Simulation summary

a-InGaZnO4 cooled at a rate of 270 × 10¹² K/s, Ga atom (neighbours O at 1.79, 1.85, 1.87 and 1.89 Å; nearest metal Zn at 3.12 Å; 4.51 Å from the defect) at an O vacancy (charge +1; the missing O was bonded to 1 In, 1 Ga and 2 Zn; nearest metals Ga at 1.9 Å, In at 2.2 Å, Zn at 2.4 Å, Zn at 2.6 Å and Ga at 3.4 Å); r2SCAN meta-GGA (remark: not checked against measurements; a learned potential made the glass; this method's Ga and In couplings were 30 to 70% too small in two measured radicals; the isotropic part lacks core polarization; this form is never the stable one in HSE06); isotropic ⁶⁹Ga hyperfine coupling 61.2 MHz; principal ⁶⁹Ga hyperfine value (smallest in size) 58.5 MHz; principal ⁶⁹Ga hyperfine value (middle in size) 58.6 MHz; principal ⁶⁹Ga hyperfine value (largest in size) 66.3 MHz
a-Ga2O3, Ga atom (neighbours O at 1.83, 1.84, 1.85 and 1.87 Å; nearest metal Ga at 3.03 Å; 4.59 Å from the defect) at an O vacancy (charge +1; the missing O was bonded to 3 Ga; nearest metals Ga at 1.9 Å, Ga at 2.2 Å, Ga at 2.3 Å, Ga at 3.3 Å and Ga at 3.4 Å); LAK on r2SCAN geometries (remark: not checked against measurements; a learned potential made the glass; the isotropic part lacks core polarization; this form is never the stable one in HSE06); isotropic ⁶⁹Ga hyperfine coupling 55.5 MHz; principal ⁶⁹Ga hyperfine value (smallest in size) 52.2 MHz; principal ⁶⁹Ga hyperfine value (middle in size) 52.5 MHz; principal ⁶⁹Ga hyperfine value (largest in size) 61.7 MHz